Calculated properties

crystal	symmetry	method	density of states within about 0.4 eV of the Fermi energy [states/eV per atom]
Ni12Sn3Bi	P4/mmm	vdW-DF3-opt1	0.624